Computed values

Compound, Symmetry, System, Functional, Remark, ΔE_sub [eV]
argutite (germania), -, "lithium on the germanium site (Li_Ge), 1 in 8", hybrid DFT (HSE06), -, 7.42
Co3PdNi4, Pmm2, "gold on the cobalt site (Au_Co) (next to 6 Co, 2 Ni and 4 Pd), 1 in 12", DFT (r2SCAN), -, 0.40
Y2Pd9Te, P4/mmm, "bismuth on the yttrium site (Bi_Y), 1 in 4", DFT-PBEsol, -, 2.52
rocksalt indium arsenide, Fm-3m, "iridium on the indium site (Ir_In), 1 in 16", r2SCAN+SOC, doubtful, -0.13
Ba2Ag3Al4Sn, C222, "indium on the aluminum site (In_Al) (site 3 of 3), 1 in 12", DFT (LDA), doubtful: it includes the strain energy of another functional's geometry, -0.11
NbPt2, Immm, "Pb substituting for Nb, 1 in 9", vdW-DF3-opt1, doubtful: it includes the strain energy of another functional's geometry, 3.02
Cu2InGaS4, I-42m, "Ag substituting for Cu, 1 in 8", mBEEF, doubtful: it includes the strain energy of another functional's geometry, 0.33
antimony telluroiodide, C2/m, "sulfur on the tellurium site (S_Te), 1 in 12", r2SCAN+D3(BJ), -, -0.29
Tl2Pb2Se3, P-1, "antimony on the lead site (Sb_Pb), 1 in 8", hybrid DFT (HSE06), doubtful: it includes the strain energy of another functional's geometry, 1.43
SrCuGe, P4/nmm, "Li substituting for Cu, 1 in 8", hybrid DFT (HSE06), doubtful: it includes the strain energy of another functional's geometry, -0.22
VSiSb, P4/nmm, "Zr substituting for V, 1 in 8", optB86b-vdW, doubtful: it includes the strain energy of another functional's geometry, -0.42
LaFeCN, P4/nmm, "Co substituting for Fe, 1 in 8", MACE-MPA-0 (machine-learned potential), -, -0.23
SnGe3Si2N8, R-3m, "Sb substituting for Si, 1 in 4", hybrid DFT (HSE06), doubtful: it includes the strain energy of another functional's geometry, 5.06
AgCu2, Fd-3m, "indium on the silver site (In_Ag), 1 in 8", SevenNet-l3i5 (machine-learned potential), -, -0.25
SnSi2As4, P-42m, "bismuth on the tin site (Bi_Sn), 1 in 4", DFT (r2SCAN), -, 0.97
BaRh2GaAs, I4mm, "Sn substituting for Ga, 1 in 5", r2SCAN+SOC, -, 0.47
Li3RhH4, Cmcm, "Co substituting for Rh, 1 in 8", DFT (LDA), doubtful: it includes the strain energy of another functional's geometry, 1.11
RuAl2, I4/mmm, "cadmium on the aluminum site (Cd_Al), 1 in 32", SCAN, -, 2.22
In3SnBi, C2/m, "cadmium on the indium site (Cd_In) (next to 3 Bi, 6 In and 3 Sn), 1 in 18", hybrid DFT (HSE06), doubtful: it includes the strain energy of another functional's geometry, 0.19
Mg2GaSbN4, Pmn21, "cobalt on the gallium site (Co_Ga), 1 in 4", r2SCAN+rVV10, -, 2.42
rubidium lithium molybdate, Cc, "palladium on the lithium site (Pd_Li), 1 in 4", hybrid DFT (HSE06), -, 4.36
LuSi2NbO8, I-4, "antimony on the silicon site (Sb_Si) (site 2 of 2), 1 in 8", r2SCAN+D3(BJ), -, 6.68
Cu2Cr3TaS8, P2/m, "cobalt on the copper site (Co_Cu), 1 in 4", r2SCAN+rVV10, not the ground state, -0.11
SrTiSn3, P63/mmc, "V substituting for Ti, 1 in 6", MACE-MPA-0 (machine-learned potential), -, 0.77